vanadium nitride in P-6m2, solute Be atoms, chemical-potential range limited by precipitation of the pure elements or by vacancies forming spontaneously, without other compounds as competing phases by r²SCAN (remark: not checked against measurements; a structure wasn't relaxed in its final electronic state) => Q_int (equilibrium, V-rich, from the most stable site) 5.07 eV, Q_int (equilibrium, N-rich, from the most stable site) 6.17 eV